Formula, Symmetry, System, Functional, ¹⁴N nuclear quadrupole coupling constant [MHz], Atomic spin population (Voronoi partitioning) [electrons]
wurtzite AlN, "P6_3mc, hexagonal", "B_Al-N_i pair, charge +2, spin 1/2, about Cs symmetry, nucleus: N with 1 N at 1.40 Å and 3 Al at 1.90 to 2.09 Å, 1.4 Å from the atom with the most spin", r2SCAN on HSE06 geometries, 5.34, 0.138